{"formula": "V_S–2H complex near the a-SiO2/monolayer MoS2 interface", "case": "interface 1, 1.5 Å deep in the monolayer MoS2", "xc": "HISS", "remark": "one site in one model; one charge is only metastable; includes a wider rearrangement of the stack; the same calculation in HSE06 missed its lab check", "energy separation from the monolayer MoS2 VBM up to the (-1/-2) transition level [eV]": 2.57}